Computed values

thermal ALD of molybdenum films on Mo(111) by sequential exposures to Mo(N(CH₃)₂)4 and O₂ (doses: 10 Pa for 2 s then 100 Pa for 10 s, with 5 s purges) was studied in a mean-field microkinetic model on optB88-vdW//rev-vdW-DF2 (worse than guessing on published processes) (remark: this model missed its lab check; the growth of metal is probably false, as such processes give oxides; the model has no sink for the precursor's carbon, so any that stays limits growth; saturation is unsure, as dense layers rebuild the surface; no growth of Mo, with solid MoO2 favoured; that may be false, as this functional puts deposition too far uphill), where its net Mo loading per cycle at T = 100 °C equals 0.00 atoms/nm², its net Mo loading per cycle at T = 200 °C equals 0.00 atoms/nm² and its net Mo loading per cycle at T = 300 °C equals 0.00 atoms/nm².